First-principles data

SiC (space group P63mc), Mg on Si's site at the C core of the basal 30° Shockley partial, 4H polytype, Burgers vector 1/3⟨1-100⟩, line along ⟨11-20⟩, glide plane (0001), core structure: glide set, with its core atoms paired along the line, one defect per 12.3 Å of line by dielectric-dependent r²SCAN hybrid on r²SCAN geometries (remark: the same calculation in r2SCAN missed its lab check in Si) -> defect–dislocation binding energy at midgap EF, q = -1 at the core and q = -2 in the bulk, positive for attraction 1.01 eV
Si (space group Fd-3m), substitutional W on the Si site at the 30° Shockley partial dislocation, Burgers vector 1/6⟨112⟩, line along ⟨110⟩, glide plane (111), core structure: glide set, with its core atoms paired along the line, one defect per 15.4 Å of line by r²SCAN (remark: this method missed its lab check) -> binding energy to the dislocation (positive = attractive) at a Fermi level 0.14 eV above the VBM 0.63 eV, binding energy to the dislocation (positive = attractive) at a Fermi level 0.73 eV above the VBM 0.66 eV